{"formula": "Ca11Al14O32", "sg": "C2", "case": "Si on Al's site", "xc": "the study of a defect in HSE06 (with r2SCAN's lattice and size correction)", "defect's deepest level by HSE06, from the nearer band edge [eV]": 0.19, "dopant donor level below the conduction-band bottom, by HSE06 [eV]": 0.19}